Relaxed structures from a DFT study of interstitial Si near the interface of SiO2 on Si3N4

They can include metastable forms and reference structures, such as a clean host or a free molecule. Learned potentials proposed many of the starting structures, and made any amorphous part.

A periodic cell (H11N81O75Si98, charge +1, net moment 1 μB), relaxed in r2SCAN:
265
Lattice="11.3 0 0 0 11.3 0 0.0291 0.0511 25.4063" pbc="T T T"
O 6.291 10.141 0.13
Si 6.859 8.62 0.225
N 1.791 6.477 0.334
Si 3.216 9.739 0.315
O 10.496 10.589 0.33
O 8.999 5.896 0.365
N 10.716 7.868 0.428
Si 9.628 2.251 0.685
O 4.985 5.92 0.778
N 4.184 8.364 0.801
O 11.084 2.943 0.924
N 1.673 9.277 0.876
Si 1.155 2.015 1.053
Si 6.118 4.8 1.079
N 3.777 11.153 1.099
N 8.301 3.1 1.289
Si 3.474 3.831 1.325
Si 5.511 10.913 1.284
Si 10.008 6.617 1.405
N 6.267 1.04 1.625
O 2.553 2.541 1.679
N 5.084 3.513 1.724
N 9.262 0.872 1.833
N 6.622 7.961 1.812
Si 10.618 11.129 1.891
N 11.204 5.508 1.995
Si 1.524 6.135 1.956
Si 7.775 1.599 2.081
N 0.675 0.886 2.22
N 2.719 4.971 2.337
N 7.104 5.287 2.426
Si 5.026 8.412 2.362
Si 1.303 9.197 2.575
Si 5.518 2.161 2.73
Si 8.033 3.899 2.797
N 5.206 10.048 2.801
Si 7.391 6.93 2.94
N 9.147 7.112 2.893
H 10.269 9.054 2.948
N 10.981 9.774 2.863
Si 3.761 11.019 2.894
N 1.473 7.545 3.066
N 7.075 2.555 3.417
Si 10.977 4.62 3.45
H 3.631 6.862 3.448
N 2.382 10.185 3.519
N 4.311 1.266 3.648
N 0.877 3.434 3.742
N 9.487 3.853 3.736
N 4.395 7.48 3.674
Si 0.706 1.705 3.828
Si 2.382 4.249 3.85
H 9.72 1.873 4.082
N 10.461 1.298 4.452
Si 9.655 6.728 4.53
N 11.156 6.001 4.639
N 6.821 7.386 4.571
N 2.409 5.673 4.74
Si 1.335 6.924 4.711
N 1.954 1.153 4.909
N 3.434 3.531 4.996
Si 3.522 1.869 5.114
N 8.44 5.561 5.122
Si 5.237 7.21 5.142
Si 1.883 10.729 5.096
H 7.41 2.459 5.216
Si 9.026 4.023 5.453
N 0.319 10.43 5.679
Si 10.274 0.331 5.785
N 9.259 7.797 5.838
Si 7.782 6.856 5.914
N 8.061 2.713 5.972
Si 3.306 4.992 5.963
N 4.867 5.669 6.016
N 1.835 7.713 6.198
N 3.057 10.164 6.251
N 8.908 10.705 6.279
H 10.866 4.98 6.358
N 5.051 8.282 6.539
H 5.534 10.688 6.457
N 10.179 4.29 6.648
N 4.157 1.554 6.713
Si 3.339 8.537 6.772
Si 9.284 9.101 6.881
Si 4.259 11.15 6.995
N 10.727 0.869 7.325
N 2.279 5.18 7.388
Si 5.798 5.281 7.422
N 7.001 6.572 7.394
Si 0.357 10.661 7.382
Si 7.464 2.5 7.561
N 6.06 3.555 7.664
Si 1.81 6.807 7.727
Si 6.321 8.154 7.833
N 7.69 9.179 7.752
Si 7.979 10.912 7.758
N 6.793 0.883 7.94
N 10.751 9.303 7.942
Si 4.669 2.571 8.11
N 1.623 0.233 8.175
Si 10.243 3.808 8.244
N 0.581 3.172 8.288
N 3.14 7.723 8.307
Si 0.516 1.512 8.426
N 8.918 2.729 8.532
Si 1.952 4.075 8.648
N 4.203 10.869 8.73
N 4.9 5.561 8.833
N 3.272 3.119 8.932
N 0.576 6.959 8.951
N 8.877 11.185 9.208
Si 5.659 0.395 9.254
Si 0.213 8.616 9.287
Si 4.277 7.034 9.389
N 5.594 8.168 9.447
Si 2.584 10.992 9.465
Si 9.392 1.487 9.621
N 10.191 4.885 9.584
H 5.263 5.006 9.599
N 5.106 1.883 9.745
N 1.655 9.576 9.885
N 11.078 1.301 10.004
N 1.68 4.821 10.196
H 9.386 4.76 10.181
Si 0.223 5.744 10.203
N 6.462 10.666 10.319
Si 3.584 2.327 10.464
N 2.411 1.026 10.723
Si 8.048 11.182 10.689
Si 5.818 9.169 10.814
N 10.834 8.713 10.87
N 8.422 1.578 11.026
N 3.797 6.537 10.974
H 8.733 7.057 11.066
Si 0.638 0.896 11.405
Si 2.906 5.049 11.362
Si 1.083 9.258 11.459
Si 9.937 7.55 11.749
N 3.732 3.544 11.772
N 11.12 6.261 11.839
N 4.376 9.271 11.838
O 6.933 8.733 11.968
Si 3.619 7.749 12.159
N 0.922 10.698 12.317
N 8.664 10.738 12.259
N 1.931 8.046 12.373
Si 9.049 1.159 12.537
N 10.749 1.592 12.646
O 2.206 5.447 12.788
Si 1.099 6.623 12.936
Si 7.379 9.937 13.01
N 6.038 11.063 13.083
O 5.609 4.792 13.336
N 9.623 8.193 13.318
Si 4.561 10.244 13.308
Si 4.501 3.562 13.369
H 10.113 9.077 13.434
N 4.494 7.165 13.553
O 3.241 11.136 13.609
O 5.395 2.262 13.679
O 8.017 1.57 13.761
O 7.481 6.733 13.831
Si 1.673 10.735 13.847
Si 5.89 6.265 13.863
Si 6.466 1.127 14.03
Si 0.101 1.87 14.173
O 1.23 3.02 14.191
Si 8.642 4.746 14.246
O 0.826 6.873 14.532
Si 8.464 7.973 14.537
O 0.849 0.518 14.692
O 3.58 3.773 14.721
O 1.595 9.385 14.71
N 7.534 9.409 14.662
N 4.837 9.454 14.903
Si 4.411 7.841 15.109
O 10.272 2.253 15.25
O 7.404 4.66 15.434
O 6.326 0.474 15.537
Si 2.215 3.269 15.469
Si 1.526 7.983 15.494
O 5.706 6.673 15.594
Si 6.247 10.134 15.663
O 3.059 7.512 15.882
O 9.106 7.774 15.999
O 2.417 1.853 16.279
O 1.464 4.329 16.483
Si 6.716 5.573 16.56
Si 10.231 2.008 16.847
O 10.492 5.808 16.892
O 0.818 8.221 16.91
O 8.742 1.517 17.141
O 0.076 0.982 17.303
Si 9.342 6.848 17.313
O 6.078 9.789 17.254
Si 1.679 0.877 17.396
O 5.599 4.803 17.361
Si 0.18 4.659 17.463
O 7.816 6.247 17.509
O 1.966 10.558 17.451
O 10.516 3.38 17.621
Si 1.211 9.264 18.115
O 4.645 2.697 18.348
Si 7.964 1.682 18.539
O 6.848 0.564 18.613
O 7.252 3.134 18.636
Si 5.78 3.806 18.632
Si 5.815 10.659 18.633
O 9.741 7.554 18.709
O 11.097 9.76 18.732
O 4.373 0.077 18.793
O 2.249 1.504 18.778
O 0.614 5.11 18.931
Si 3.818 1.561 19.162
O 2.075 8.42 19.21
Si 10.017 8.901 19.588
O 9.044 1.408 19.692
O 8.583 9.595 19.804
O 5.676 4.75 19.921
O 6.047 9.765 19.961
O 3.817 6.607 20.193
Si 0.763 4.977 20.537
Si 2.49 7.499 20.506
O 3.948 2.07 20.683
O 1.882 3.821 20.729
Si 7.385 9.828 20.89
Si 4.854 5.64 20.997
O 1.319 6.454 20.966
O 10.671 8.783 21.07
Si 8.961 0.982 21.253
O 10.674 4.546 21.303
Si 3.176 3.235 21.505
O 7.647 11.327 21.506
O 10.237 0.076 21.636
O 2.881 8.498 21.725
O 4.095 4.516 21.888
O 5.84 6.524 21.901
O 8.962 2.422 21.994
O 7.312 8.698 22.039
Si 10.863 9.989 22.173
O 1.134 10.318 22.405
Si 10.055 3.54 22.463
O 2.698 2.479 22.824
Si 6.822 7.375 22.866
O 11.3 2.656 22.976
Si 2.197 9.239 22.981
O 8.094 6.452 23.271
O 10.131 9.466 23.505
Si 1.417 2.93 23.673
O 9.342 4.301 23.707
O 1.446 4.616 23.722
O 1.279 8.168 23.788
O 3.668 6.534 23.982
O 3.238 9.848 24.07
Si 8.333 5.34 24.442
N 6.102 7.771 24.371
Si 2.526 5.503 24.57
H 9.528 1.806 24.724
O 1.511 1.871 24.899
O 6.914 4.754 25.016
Si 4.692 7.161 25.118
Si 9.952 9.269 25.095
O 3.334 4.234 25.182
O 8.432 8.876 25.335
Si 1.072 8 25.38

A periodic cell (H11N81O75Si98, charge +2), relaxed in r2SCAN:
265
Lattice="11.3 0 0 0 11.3 0 0.0291 0.0511 25.4063" pbc="T T T"
O 6.292 10.157 0.12
Si 6.859 8.636 0.226
N 1.789 6.494 0.325
Si 3.204 9.755 0.296
O 10.482 10.602 0.32
O 8.981 5.909 0.373
N 10.708 7.88 0.407
Si 9.628 2.263 0.678
O 4.958 5.947 0.796
N 4.176 8.388 0.801
O 11.079 2.963 0.929
N 1.661 9.292 0.858
Si 1.144 2.026 1.063
Si 6.092 4.828 1.087
N 3.767 11.171 1.076
N 8.293 3.111 1.261
Si 3.461 3.844 1.317
Si 5.502 10.933 1.262
Si 10.005 6.633 1.394
N 6.254 1.062 1.598
O 2.545 2.553 1.679
N 5.069 3.535 1.723
N 9.256 0.889 1.836
N 6.622 7.984 1.817
Si 1.525 6.156 1.946
Si 10.606 11.138 1.881
N 11.205 5.529 1.98
Si 7.763 1.613 2.056
N 0.66 0.898 2.227
N 2.708 4.985 2.329
N 7.095 5.304 2.424
Si 5.024 8.438 2.359
Si 1.295 9.212 2.557
Si 5.51 2.178 2.71
Si 8.029 3.912 2.767
N 5.201 10.077 2.786
Si 7.393 6.946 2.936
N 9.148 7.123 2.89
H 10.264 9.059 2.928
N 10.972 9.783 2.855
Si 3.753 11.039 2.867
N 1.478 7.564 3.061
N 7.069 2.57 3.392
Si 10.98 4.63 3.424
H 3.63 6.904 3.468
N 2.376 10.204 3.495
N 4.3 1.284 3.625
N 0.877 3.446 3.739
N 9.488 3.864 3.696
N 4.404 7.513 3.687
Si 0.702 1.718 3.829
Si 2.38 4.265 3.842
H 9.698 1.815 4.059
N 10.464 1.313 4.477
Si 9.661 6.727 4.521
N 11.167 6.01 4.626
N 6.837 7.392 4.58
N 2.422 5.693 4.728
Si 1.343 6.94 4.705
N 1.951 1.161 4.913
N 3.432 3.543 4.992
Si 3.522 1.88 5.089
N 8.453 5.555 5.123
Si 5.253 7.226 5.146
Si 1.9 10.733 5.077
H 7.399 2.472 5.154
Si 9.035 4.005 5.408
N 0.333 10.423 5.673
Si 10.284 0.315 5.784
N 9.275 7.784 5.845
N 8.055 2.701 5.917
Si 3.317 5.008 5.946
Si 7.795 6.846 5.916
N 4.876 5.684 6.017
N 1.853 7.723 6.207
N 3.1 10.153 6.206
H 10.897 4.944 6.281
H 5.599 10.698 6.333
N 8.925 10.687 6.287
N 10.225 4.241 6.575
N 5.078 8.285 6.566
N 4.192 1.544 6.672
Si 3.364 8.537 6.776
Si 9.298 9.08 6.888
Si 4.332 11.134 6.908
N 10.73 0.832 7.356
N 2.285 5.194 7.368
Si 5.808 5.282 7.417
N 7.023 6.558 7.405
Si 0.376 10.621 7.369
Si 7.479 2.487 7.505
N 6.079 3.553 7.634
Si 1.83 6.818 7.729
Si 7.975 10.879 7.742
N 7.701 9.157 7.757
N 6.814 0.865 7.917
Si 6.338 8.132 7.856
N 10.759 9.296 7.958
N 1.682 0.186 8.106
Si 4.683 2.573 8.054
Si 10.271 3.778 8.172
N 0.606 3.143 8.251
N 3.171 7.716 8.324
Si 0.603 1.483 8.367
N 8.956 2.686 8.437
Si 1.957 4.078 8.604
N 4.275 10.832 8.653
N 4.922 5.563 8.842
N 3.274 3.111 8.873
N 0.585 6.978 8.945
Si 5.675 0.4 9.219
N 8.857 11.133 9.221
Si 0.238 8.622 9.299
Si 9.505 1.408 9.446
Si 4.304 7.032 9.428
Si 2.664 10.929 9.372
N 10.208 4.844 9.522
N 5.642 8.166 9.501
H 5.303 5.012 9.604
N 5.123 1.894 9.689
N 11.172 1.208 9.941
H 9.282 4.998 9.894
N 1.714 9.557 9.87
N 1.651 4.827 10.138
Si 0.201 5.751 10.161
Si 3.602 2.317 10.388
N 6.439 10.74 10.384
N 2.522 0.949 10.635
Si 8.03 11.278 10.699
N 8.572 1.656 10.903
N 10.901 8.73 10.898
Si 5.894 9.178 10.867
N 3.829 6.479 11.009
H 8.746 7.145 11.019
Si 0.851 0.829 11.273
Si 2.859 5.031 11.309
Si 1.188 9.208 11.459
N 3.579 3.485 11.712
N 11.104 6.278 11.805
Si 9.936 7.597 11.755
N 4.49 9.133 11.94
O 7.083 8.914 11.999
Si 9.421 1.238 12.264
Si 3.748 7.592 12.304
N 0.978 10.682 12.273
N 2.026 8.006 12.421
N 8.679 10.955 12.356
N 11.074 1.702 12.496
O 2.152 5.398 12.746
Si 1.089 6.611 12.908
O 5.606 4.581 12.997
Si 7.413 10.084 13.121
N 6.011 11.138 13.2
Si 4.338 3.567 13.287
N 9.55 8.215 13.319
Si 4.579 10.153 13.351
H 10.234 8.899 13.63
O 3.245 11.045 13.601
O 4.856 2.106 13.721
N 4.606 6.914 13.724
O 7.394 6.784 13.831
Si 1.678 10.691 13.813
Si 6.006 5.887 13.899
Si 0.268 1.907 14.082
Si 8.717 2.149 14.193
Si 5.931 1.119 14.322
O 1.022 3.232 14.471
O 0.714 6.862 14.481
Si 8.343 7.962 14.51
O 0.961 0.595 14.642
O 7.247 2.111 14.671
O 3.47 3.929 14.668
O 1.371 9.405 14.703
N 7.505 9.488 14.743
N 4.769 9.369 14.889
O 10.098 2.074 15.133
Si 4.423 7.751 15.217
O 6.321 5.104 15.302
Si 1.427 7.97 15.451
Si 2.228 3.419 15.587
O 5.864 0.358 15.74
O 2.938 7.509 15.769
Si 6.104 10.011 15.758
O 9.038 7.731 15.945
O 2.416 1.943 16.298
O 5.544 7.275 16.31
O 1.583 4.497 16.635
Si 6.321 5.895 16.716
O 10.455 5.812 16.838
Si 10.236 1.963 16.928
O 0.769 8.205 16.897
O 8.723 1.554 17.137
O 0.097 0.939 17.189
Si 9.247 6.811 17.258
Si 1.723 0.875 17.382
O 10.612 3.393 17.421
O 7.783 6.089 17.389
O 6.022 9.73 17.356
O 1.958 10.552 17.431
Si 0.194 4.758 17.474
O 5.425 5.007 17.673
Si 1.195 9.237 18.098
O 4.633 2.713 18.376
O 6.824 0.559 18.59
Si 7.898 1.708 18.555
O 7.209 3.163 18.585
O 9.64 7.548 18.648
Si 5.737 3.847 18.738
O 11.074 9.733 18.709
Si 5.772 10.659 18.684
O 4.342 0.101 18.837
O 2.224 1.512 18.773
O 0.442 5.123 18.99
Si 3.795 1.589 19.193
O 2.077 8.399 19.184
Si 9.966 8.877 19.55
O 9.026 1.44 19.661
O 8.543 9.599 19.779
O 6.011 9.807 20.033
O 5.698 4.612 20.143
O 3.827 6.568 20.192
Si 2.509 7.487 20.49
Si 0.714 5 20.586
O 3.904 2.111 20.704
O 1.83 3.832 20.714
Si 7.38 9.834 20.909
O 1.318 6.466 20.961
O 10.62 8.761 21.035
Si 4.829 5.622 21.076
Si 8.972 0.988 21.237
O 10.641 4.581 21.369
Si 3.113 3.26 21.531
O 7.662 11.339 21.501
O 10.252 0.072 21.57
O 2.9 8.488 21.705
O 5.808 6.542 21.942
O 8.958 2.425 21.974
O 3.984 4.556 21.966
O 7.323 8.7 22.05
Si 10.854 9.975 22.129
O 1.131 10.287 22.34
Si 10.022 3.545 22.499
O 2.636 2.466 22.821
Si 6.817 7.385 22.885
O 11.262 2.658 23.008
Si 2.197 9.231 22.953
O 8.086 6.452 23.277
O 10.13 9.492 23.48
Si 1.382 2.933 23.697
O 9.293 4.28 23.741
O 1.423 4.62 23.733
O 1.272 8.169 23.767
O 3.662 6.55 23.982
O 3.224 9.853 24.049
N 6.096 7.782 24.384
Si 8.305 5.348 24.458
Si 2.519 5.513 24.563
H 9.542 1.796 24.725
O 1.492 1.866 24.912
O 6.879 4.78 25.024
Si 4.678 7.18 25.122
Si 9.946 9.284 25.072
O 3.327 4.242 25.172
O 8.428 8.887 25.314
Si 1.065 8.011 25.361

A periodic cell (H11N81O75Si98, charge -1, net moment 1 μB), relaxed in r2SCAN:
265
Lattice="11.3 0 0 0 11.3 0 0.0291 0.0511 25.4063" pbc="T T T"
O 6.307 10.11 0.109
Si 6.876 8.59 0.226
N 1.796 6.452 0.335
Si 3.222 9.7 0.299
O 10.513 10.561 0.314
O 8.991 5.895 0.37
N 10.72 7.84 0.41
Si 9.65 2.224 0.678
O 4.986 5.9 0.789
N 4.196 8.336 0.795
O 11.105 2.922 0.907
N 1.683 9.238 0.871
Si 1.171 1.988 1.055
Si 6.119 4.783 1.097
N 3.789 11.116 1.067
N 8.325 3.079 1.272
Si 3.478 3.818 1.34
Si 5.524 10.887 1.259
Si 10.017 6.6 1.411
N 6.282 1.02 1.58
O 2.567 2.518 1.669
N 5.091 3.491 1.718
N 9.275 0.841 1.812
N 6.643 7.93 1.805
Si 10.636 11.1 1.882
N 11.211 5.49 1.99
Si 1.534 6.117 1.965
Si 7.787 1.575 2.055
N 0.688 0.858 2.207
N 2.723 4.962 2.34
N 7.12 5.265 2.429
Si 5.046 8.38 2.359
Si 1.326 9.151 2.582
Si 5.527 2.127 2.708
Si 8.052 3.873 2.786
N 11 9.737 2.844
N 5.23 10.02 2.769
N 9.169 7.107 2.891
Si 3.778 10.978 2.869
Si 7.414 6.913 2.958
H 10.283 9.027 2.955
N 1.516 7.504 3.086
N 7.088 2.523 3.384
Si 10.999 4.607 3.458
H 3.668 6.827 3.466
N 2.404 10.153 3.5
N 4.338 1.201 3.598
N 0.898 3.419 3.736
N 9.5 3.845 3.722
N 4.423 7.462 3.677
Si 0.725 1.69 3.823
Si 2.42 4.241 3.867
H 9.746 1.89 4.111
N 10.475 1.27 4.429
Si 9.692 6.729 4.536
N 11.192 5.991 4.63
N 6.846 7.404 4.569
N 2.47 5.6 4.829
Si 1.412 6.863 4.756
N 1.98 1.126 4.871
N 3.545 3.478 4.854
Si 3.557 1.833 5.052
N 8.458 5.574 5.098
Si 1.916 10.704 5.088
H 7.422 2.449 5.191
Si 5.262 7.197 5.159
Si 9.027 4.027 5.44
N 0.343 10.411 5.656
Si 10.293 0.312 5.776
N 9.294 7.799 5.838
N 8.083 2.7 5.933
Si 7.808 6.866 5.915
N 4.931 5.668 5.989
Si 3.424 4.819 6.064
N 1.87 7.722 6.209
N 3.11 10.149 6.22
H 10.867 5.004 6.339
N 8.931 10.699 6.295
H 5.587 10.684 6.378
N 4.192 1.543 6.636
N 10.185 4.308 6.618
N 5.089 8.275 6.561
Si 3.379 8.53 6.791
Si 9.309 9.1 6.896
Si 4.327 11.153 6.945
N 10.764 0.856 7.303
N 2.245 5.207 7.404
Si 5.833 5.28 7.411
N 7.045 6.58 7.4
Si 0.392 10.649 7.361
Si 7.489 2.491 7.538
N 6.147 3.582 7.653
Si 1.833 6.818 7.746
N 7.722 9.171 7.765
Si 8.001 10.904 7.791
N 6.83 0.878 7.909
Si 4.572 2.761 7.936
Si 6.356 8.147 7.866
N 10.772 9.319 7.947
N 1.679 0.214 8.114
Si 10.246 3.807 8.209
N 0.563 3.173 8.255
N 3.179 7.721 8.332
Si 0.581 1.509 8.377
N 8.974 2.686 8.45
Si 1.905 4.105 8.639
N 4.264 10.874 8.676
N 4.955 5.585 8.843
N 3.179 3.098 8.908
N 0.572 7 8.945
Si 5.667 0.487 9.218
Si 0.238 8.647 9.3
N 8.872 11.162 9.26
Si 4.32 7.045 9.439
Si 2.648 10.969 9.403
Si 9.486 1.449 9.535
N 10.165 4.908 9.534
N 5.65 8.194 9.5
N 5.101 1.982 9.642
H 5.321 5.018 9.601
N 11.163 1.232 9.933
N 1.708 9.569 9.867
H 9.327 4.815 10.091
N 1.616 4.858 10.172
Si 0.177 5.788 10.178
Si 3.586 2.321 10.389
N 6.435 10.8 10.372
N 2.498 0.955 10.664
Si 8.037 0.04 10.757
N 8.537 1.717 10.925
N 10.887 8.746 10.89
Si 5.898 9.237 10.862
N 3.828 6.49 11.013
H 8.735 7.159 11.019
Si 0.784 0.873 11.32
Si 2.845 5.041 11.324
Si 1.174 9.232 11.459
N 3.563 3.502 11.716
N 11.087 6.308 11.817
Si 9.919 7.624 11.755
N 4.489 9.149 11.934
O 7.087 8.962 11.985
Si 3.742 7.617 12.3
N 0.953 10.687 12.275
Si 9.268 1.464 12.441
N 2.016 8.022 12.414
N 8.647 11.052 12.39
N 11.045 1.712 12.492
O 2.149 5.428 12.759
Si 1.079 6.632 12.91
O 5.582 4.596 13.004
Si 7.41 10.153 13.11
N 5.982 11.151 13.19
Si 4.323 3.557 13.292
N 9.54 8.244 13.315
Si 4.574 10.181 13.348
H 10.149 9.018 13.563
O 3.229 11.04 13.581
O 4.8 2.084 13.708
N 4.594 6.947 13.734
O 7.363 6.812 13.846
Si 1.664 10.718 13.805
Si 5.984 5.902 13.898
Si 8.554 3.075 13.984
Si 0.184 1.896 14.097
Si 6.006 1.19 14.267
O 7.259 2.157 14.45
O 1.045 3.206 14.41
O 0.713 6.88 14.489
Si 8.321 7.997 14.493
O 0.998 0.616 14.64
O 3.469 3.951 14.678
O 1.373 9.423 14.704
N 7.499 9.514 14.725
N 4.766 9.408 14.904
O 10.157 1.968 15.097
Si 4.421 7.793 15.225
O 6.242 5.144 15.321
Si 1.425 7.995 15.442
Si 2.196 3.41 15.537
O 5.914 0.42 15.707
Si 6.125 10.084 15.719
O 2.935 7.543 15.785
O 9.016 7.758 15.938
O 2.419 1.963 16.31
O 5.508 7.312 16.357
O 1.533 4.473 16.607
Si 10.199 1.937 16.74
Si 6.293 5.93 16.721
O 10.448 5.843 16.841
O 0.762 8.225 16.895
O 8.728 1.478 17.145
O 0.08 0.982 17.244
Si 9.228 6.823 17.23
O 10.502 3.381 17.332
O 6.071 9.788 17.332
Si 1.689 0.907 17.366
Si 0.123 4.697 17.413
O 7.76 6.12 17.393
O 1.95 10.576 17.444
O 5.437 5.032 17.715
Si 1.198 9.257 18.08
O 4.671 2.708 18.373
Si 7.945 1.706 18.537
O 7.254 3.171 18.584
O 9.622 7.554 18.638
O 6.826 0.598 18.684
Si 5.779 3.838 18.726
O 11.086 9.732 18.733
Si 5.798 10.679 18.665
O 4.353 0.091 18.829
O 2.24 1.515 18.768
O 0.387 5.021 18.955
Si 3.809 1.584 19.159
O 2.083 8.402 19.174
Si 9.968 8.869 19.536
O 9.03 1.446 19.699
O 8.556 9.607 19.788
O 6.017 9.795 20.013
O 5.718 4.578 20.157
O 3.829 6.545 20.175
Si 0.693 4.951 20.53
Si 2.498 7.457 20.451
O 3.914 2.098 20.684
O 1.819 3.8 20.707
O 1.303 6.425 20.888
Si 7.377 9.821 20.897
O 10.609 8.734 21.034
Si 4.831 5.594 21.056
Si 8.967 0.965 21.246
O 10.64 4.545 21.368
Si 3.113 3.237 21.504
O 7.664 11.309 21.532
O 10.249 0.048 21.596
O 2.88 8.427 21.702
O 3.972 4.541 21.948
O 5.801 6.517 21.937
O 8.958 2.387 22.024
O 7.318 8.669 22.032
Si 10.849 9.941 22.126
O 1.13 10.242 22.347
Si 10.035 3.513 22.503
O 2.651 2.444 22.805
Si 6.821 7.354 22.871
O 11.28 2.63 23.008
Si 2.192 9.177 22.952
O 8.089 6.414 23.264
O 10.139 9.445 23.482
Si 1.403 2.903 23.692
O 9.324 4.266 23.748
O 1.44 4.587 23.742
O 1.272 8.121 23.775
O 3.673 6.508 23.989
O 3.226 9.796 24.046
N 6.113 7.742 24.377
Si 8.322 5.324 24.459
Si 2.531 5.475 24.58
H 9.55 1.775 24.718
O 1.523 1.83 24.9
O 6.904 4.738 25.025
Si 4.7 7.134 25.122
Si 9.966 9.245 25.076
O 3.341 4.21 25.188
O 8.443 8.856 25.308
Si 1.077 7.968 25.374
